Calculated properties

C7Si in Cm, monoclinic
functional: PBEsol
E_f: 0.4 eV per atom

Hg3S4Sn in P-43m, cubic, +2% biaxial strain in the (001) plane, other dimensions held
functional: v2-sregTM
remark: doubtful
harmonic average of the effective mass of holes over crystal directions: 1.062 m₀

Ge4MgSr in P6/mmm, hexagonal
functional: r2SCAN
bulk modulus B: 49 GPa

AlCrFe2 in P4/mmm, tetragonal
functional: r2SCAN
D_calc: 7.201 g/cm3
avg. NN distance rNN: 2.412 angstrom
a: 2.775 angstrom
unit-cell edge length c: 5.711 angstrom
mean distance d_avg of the 8 nearest atoms from the Cr site: 2.397 angstrom

ScV2 in P6/mmm, hexagonal
functional: rSCAN
volume: 16 Å^3/atom

C4H12Cl2CuN20 in P4nc, tetragonal
functional: r2SCAN+D3(BJ)-ATM
largest local spin magnetic moment μ_spin: 0.693 Bohr magnetons

HfIr2Sc in P4_2/mmc, tetragonal
functional: r2SCAN+rVV10
near-Fermi-level density of states (DOS, window half-width ≈ 0.4 eV): 0.659 states/eV per atom
energy per atom referenced to the Fm-3m atomic arrangement: 5.395 meV atom⁻¹

Ca3BiO6 in R-3
functional: BLYP
volume: 16 Å^3/atom

LaO4Y2 in Cmcm, orthorhombic, +1.5% biaxial strain in the (001) plane, other dimensions held
functional: HSE06
theoretical band gap: 0.0 eV

Au6La2Tl in P-3m1, trigonal
functional: vdW-DF3-opt2
E_f: -0.6 eV per atom

BaAu2SiSe4 in I222
functional: HSE06
a: 6.603 angstrom
unit cell dimension b: 8.192 angstrom
unit-cell edge length c: 8.330 angstrom
D_calc: 6.451 g/cm3
avg. NN distance rNN: 2.470 angstrom

C16H22N2O4S in P1, triclinic, at 4 GPa
functional: HSE06+D3(BJ)
electron effective mass m*: 0.72 m₀

C4H6Cl10Ge4 in P-1, -0.5% uniaxial strain along [010]
functional: r2SCAN+D3(BJ)-ATM
volume: 20 Å^3/atom

NbW2MoSe8 in P3m1
functional: r2SCAN+rVV10
D_calc: 7.820 g/cm3
avg. NN distance rNN: 2.547 angstrom
a: 3.341 angstrom
unit-cell edge length c: 26.10 angstrom
mean distance d_avg of the 3 nearest atoms from the Se site: 2.547 angstrom

Co3CuNi4 in P4/mmm
functional: mBEEF
magnetic moment per atom: 1.0 μB/atom

CSi7 in P-4m2, tetragonal
functional: GFN1-xTB (tight binding)
remark: without LO-TO splitting
ω_max(Γ): 491 cm-1